LaIn4 (No. 74)
functional: r²SCAN+rVV10
elongation of the equilibrium shape: 1.02
flatness of the equilibrium shape: 1.017
share of the equilibrium shape on its main form of face: 22 %
mean surface energy of the equilibrium shape: 0.86 J/m²
formation energy of a 5 nm particle: -0.312 eV per atom
sphericity of the equilibrium shape: 0.97

CsErZnTe3 (Cmcm)
functional: r²SCAN+rVV10
elongation of the equilibrium shape: 1.09
flatness of the equilibrium shape: 1.463
share of the equilibrium shape on its main form of face: 34 %
mean surface energy of the equilibrium shape: 0.38 J/m²
formation energy of a 5 nm particle: -1.179 eV per atom
sphericity of the equilibrium shape: 0.89

AlB2-type ScB2 (P6/mmm)
functional: r²SCAN
elongation of the equilibrium shape: 1.02
flatness of the equilibrium shape: 1
mean surface energy of the equilibrium shape: 2.53 J/m²
formation energy of a 5 nm particle: -0.696 eV per atom
sphericity of the equilibrium shape: 0.92
share of the equilibrium shape on {0001}: 0.0 %

TiP4O12 (No. 60)
functional: r²SCAN
elongation of the equilibrium shape: 1.285
flatness of the equilibrium shape: 1.22
share of the equilibrium shape on its main form of face: 28 %
mean surface energy of the equilibrium shape: 0.70 J/m²
formation energy of a 5 nm particle: -2.357 eV per atom
sphericity of the equilibrium shape: 0.90

HfTaSe4 (No. 12)
functional: r²SCAN
elongation of the equilibrium shape: 1.26
share of the equilibrium shape on its main form of face: 81 %

Rh15Te16 (No. 10)
functional: r²SCAN
remark: with most of the surface rearranged
elongation of the equilibrium shape: 1.17
flatness of the equilibrium shape: 1.04
share of the equilibrium shape on its main form of face: 48 %
mean surface energy of the equilibrium shape: 0.523 J/m²
formation energy of a 5 nm particle: -0.272 eV per atom
sphericity of the equilibrium shape: 0.90

scheelite zirconium orthogermanate
functional: r²SCAN
elongation of the equilibrium shape: 1
flatness of the equilibrium shape: 1.33
share of the equilibrium shape on its main form of face: 35 %
mean surface energy of the equilibrium shape: 1.41 J/m²
formation energy of a 5 nm particle: -2.684 eV per atom
sphericity of the equilibrium shape: 0.95

Nb4GeC3 (P63/mmc)
functional: r²SCAN
elongation of the equilibrium shape: 1.07
flatness of the equilibrium shape: 1
share of the equilibrium shape on its main form of face: 32.1 %
mean surface energy of the equilibrium shape: 2.10 J/m²
formation energy of a 5 nm particle: -0.402 eV per atom
sphericity of the equilibrium shape: 0.95